Task: estimate the MACE-MPA-0 (machine-learned potential) result for a freestanding sheet of MoTa<sub>3</sub>S<sub>8</sub> (remark: doubtful: the cell and its end members may not have kept one structure).
Answer: energy of mixing from MoS2 and TaS2 as such sheets -4.219 meV/atom